* B2 RhZn: r2SCAN meta-GGA formation energy from the elements -0.4 eV atom⁻¹
* CdIn$_4$P$_4$S (R3m, #160): r2SCAN meta-GGA formation energy from the elements -0.5 eV atom⁻¹
* TiMoS3 (P21/m): r2SCAN meta-GGA formation energy from the elements -1.2 eV atom⁻¹
* Ba$_3$Rh(CN)$_3$ (P6$_3$/m, #176): r2SCAN meta-GGA formation energy from the elements -0.7 eV atom⁻¹